First-principles data

Task: estimate the DFT-r2SCAN result for monoclinic La4PdS7 (space group C2/m, monoclinic).
Answer: interband ε2 at 0.5 eV 1.5, interband ε2 at 0.75 eV 2.8, interband ε2 at 1 eV 2.1, interband ε2 at 1.25 eV 2.5, interband ε2 at 1.5 eV 2.6 and interband ε2 at 2 eV 1.8

Q: What does DFT-r2SCAN give for monoclinic V6CP2 (space group C2/m, monoclinic)?
A: The interband ε2 at 0.5 eV is 81, the interband ε2 at 0.75 eV is 57, the interband ε2 at 1 eV is 40, the interband ε2 at 1.25 eV is 37, the interband ε2 at 1.5 eV is 33 and the interband ε2 at 2 eV is 24.

Task: estimate the DFT-r2SCAN result for orthorhombic Nb6Mo5Zn (space group Immm, orthorhombic).
Answer: interband ε2 at 3 eV 21 and interband ε2 at 5 eV 16

Task: estimate the DFT-r2SCAN result for tetragonal MgCuIn2 (space group P4mm, tetragonal).
Answer: interband ε2 at 0.5 eV 63, interband ε2 at 0.75 eV 78, interband ε2 at 1 eV 43, interband ε2 at 1.25 eV 39, interband ε2 at 1.5 eV 33 and interband ε2 at 2 eV 14

Task: estimate the DFT-r2SCAN result for orthorhombic NiPd4Ag2 (space group Cmmm, orthorhombic).
Answer: interband ε2 at 3 eV 8.9 and interband ε2 at 5 eV 4.6

Q: What does DFT-r2SCAN give for orthorhombic ScMn2SiC (space group Cmcm, orthorhombic)?
A: The interband ε2 at 3 eV is 12 and the interband ε2 at 5 eV is 9.2.

Task: estimate the DFT-r2SCAN result for monoclinic PdCuGa (space group C2/m, monoclinic).
Answer: interband ε2 at 0.5 eV 48, interband ε2 at 0.75 eV 29, interband ε2 at 1 eV 23, interband ε2 at 1.25 eV 15, interband ε2 at 1.5 eV 11 and interband ε2 at 2 eV 11

Task: estimate the DFT-r2SCAN result for tetragonal WPt12Zn3 (space group P4/mmm, tetragonal).
Answer: interband ε2 at 0.5 eV 75, interband ε2 at 0.75 eV 50, interband ε2 at 1 eV 48, interband ε2 at 1.25 eV 43, interband ε2 at 1.5 eV 50 and interband ε2 at 2 eV 32

Q: What does DFT-r2SCAN give for tetragonal Sr2RhAu3Sn4 (space group P-4m2, tetragonal)?
A: The interband ε2 at 0.5 eV is 44, the interband ε2 at 0.75 eV is 36, the interband ε2 at 1 eV is 38, the interband ε2 at 1.25 eV is 26, the interband ε2 at 1.5 eV is 17 and the interband ε2 at 2 eV is 9.7.

Task: estimate the DFT-r2SCAN result for SrCa2LaCu (space group P4/mmm).
Answer: interband ε2 at 3 eV 4.4 and interband ε2 at 5 eV 3.1

Q: What does DFT-r2SCAN give for SrAg6In6 (space group Immm)?
A: The interband ε2 at 0.5 eV is 80, the interband ε2 at 0.75 eV is 71, the interband ε2 at 1 eV is 64, the interband ε2 at 1.25 eV is 46, the interband ε2 at 1.5 eV is 37 and the interband ε2 at 2 eV is 21.

Task: estimate the DFT-r2SCAN result for orthorhombic Ca6Ag2Zn (space group Fmmm, orthorhombic).
Answer: interband ε2 at 3 eV 2.7 and interband ε2 at 5 eV 3.4

Q: What does r²SCAN+U give for MnCr2IrO8 (space group Cmmm)?
A: The interband ε2 at 3 eV is 4.3 and the interband ε2 at 5 eV is 6.2.

Task: estimate the DFT-r2SCAN result for orthorhombic Mg3Au4Al4 (space group Immm, orthorhombic).
Answer: interband ε2 at 0.5 eV 86, interband ε2 at 0.75 eV 64, interband ε2 at 1 eV 54, interband ε2 at 1.25 eV 41, interband ε2 at 1.5 eV 27 and interband ε2 at 2 eV 17

Q: What does DFT-r2SCAN give for Y2AuZn (space group P4/mmm)?
A: The interband ε2 at 3 eV is 9.6 and the interband ε2 at 5 eV is 5.3.

Q: What does DFT-r2SCAN give for MgAu2Zn (space group P4/mmm)?
A: The interband ε2 at 3 eV is 4.0 and the interband ε2 at 5 eV is 2.9.

Task: estimate the DFT-r2SCAN result for BaGa2Sn2 (space group I4/mmm).
Answer: interband ε2 at 0.5 eV 15, interband ε2 at 0.75 eV 32, interband ε2 at 1 eV 22, interband ε2 at 1.25 eV 18, interband ε2 at 1.5 eV 23 and interband ε2 at 2 eV 22

Q: What does DFT-r2SCAN give for rhombohedral Sc3HfAl8 (space group R3m, rhombohedral)?
A: The interband ε2 at 0.5 eV is 36, the interband ε2 at 0.75 eV is 25, the interband ε2 at 1 eV is 27, the interband ε2 at 1.25 eV is 31, the interband ε2 at 1.5 eV is 40 and the interband ε2 at 2 eV is 38.

Task: estimate the DFT-r2SCAN result for cementite-type nickel carbide.
Answer: interband ε2 at 3 eV 13 and interband ε2 at 5 eV 6.6

Q: What does DFT-r2SCAN give for cubic LuRu (space group Pm-3m, cubic)?
A: The interband ε2 at 3 eV is 8.7 and the interband ε2 at 5 eV is 16.

Q: What does DFT-r2SCAN give for monoclinic La3MgPt (space group C2/m, monoclinic)?
A: The interband ε2 at 0.5 eV is 72, the interband ε2 at 0.75 eV is 51, the interband ε2 at 1 eV is 43, the interband ε2 at 1.25 eV is 35, the interband ε2 at 1.5 eV is 28 and the interband ε2 at 2 eV is 16.

Task: estimate the r²SCAN+rVV10 result for PdPt2Bi4 (space group C2/m).
Answer: interband ε2 at 0.5 eV 94, interband ε2 at 0.75 eV 70, interband ε2 at 1 eV 54, interband ε2 at 1.25 eV 36, interband ε2 at 1.5 eV 28 and interband ε2 at 2 eV 19

Task: estimate the DFT-r2SCAN result for SrRh3B2 (space group P6/mmm).
Answer: interband ε2 at 3 eV 11 and interband ε2 at 5 eV 6.7

Task: estimate the DFT-r2SCAN result for tetragonal TaCo3 (space group I4/mmm, tetragonal).
Answer: interband ε2 at 3 eV 29 and interband ε2 at 5 eV 10

Q: What does DFT-r2SCAN give for cubic Ti6SnBi (space group Pm-3, cubic)?
A: The interband ε2 at 0.5 eV is 39, the interband ε2 at 0.75 eV is 46, the interband ε2 at 1 eV is 37, the interband ε2 at 1.25 eV is 30, the interband ε2 at 1.5 eV is 27 and the interband ε2 at 2 eV is 22.

Task: estimate the DFT-r2SCAN result for hexagonal NbCu2 (space group P6/mmm, hexagonal).
Answer: interband ε2 at 3 eV 12 and interband ε2 at 5 eV 7.9

Task: estimate the DFT-r2SCAN result for hexagonal Zr5Sn3C (space group P63/mcm, hexagonal).
Answer: interband ε2 at 0.5 eV 36, interband ε2 at 0.75 eV 27, interband ε2 at 1 eV 21, interband ε2 at 1.25 eV 19, interband ε2 at 1.5 eV 20 and interband ε2 at 2 eV 18

Q: What does DFT-r2SCAN give for orthorhombic Sr3Pt2P3 (space group Cmcm, orthorhombic)?
A: The interband ε2 at 3 eV is 10 and the interband ε2 at 5 eV is 5.7.

Q: What does DFT-r2SCAN give for orthorhombic Nb2VIr (space group Ama2, orthorhombic)?
A: The interband ε2 at 0.5 eV is 82, the interband ε2 at 0.75 eV is 84, the interband ε2 at 1 eV is 60, the interband ε2 at 1.25 eV is 45, the interband ε2 at 1.5 eV is 48 and the interband ε2 at 2 eV is 39.

Q: What does DFT-r2SCAN give for tetragonal LaCu2In2 (space group I4/mmm, tetragonal)?
A: The interband ε2 at 3 eV is 11 and the interband ε2 at 5 eV is 6.7.

Q: What does DFT-r2SCAN give for orthorhombic Y4Au3Ga (space group Pmm2, orthorhombic)?
A: The interband ε2 at 3 eV is 5.3 and the interband ε2 at 5 eV is 7.5.

Q: What does DFT-r2SCAN give for tetragonal CaLa3Zn2 (space group P4/mmm, tetragonal)?
A: The interband ε2 at 0.5 eV is 62, the interband ε2 at 0.75 eV is 53, the interband ε2 at 1 eV is 47, the interband ε2 at 1.25 eV is 35, the interband ε2 at 1.5 eV is 32 and the interband ε2 at 2 eV is 16.